When W2MoSiGe5 [C2] is calculated with DFT-PBE, the mean bond length at the Si site for 10-fold coordination is 2.715 Å and the mean bond length at the Ge site for 10-fold coordination is 2.733 Å.